* rutile GeO<sub>2</sub> (P42/mnm) with Ta/(Ta+Ge) = 6.25% (2.2×10²¹ cm⁻³), periodic array of neutral dopants, at the undoped r2SCAN lattice, no spin-orbit coupling: HSE06 on r²SCAN geometries (remark: not checked against measurements) mean energy of the lowest Ta d minority-channel level in the conduction band above the VB edge 6.15 eV, bottom of the lowest-lying minority-spin tantalum d band in the conduction band above the valence-band edge 5.96 eV, top of the lowest Ta d level in the minority-spin channel of the conduction band above the valence band maximum 6.36 eV, filling of the lowest minority-spin Ta d level in the conduction band 0.0 %, PDOS weight on Ta of the lowest minority-spin Ta-d conduction-band level 55 %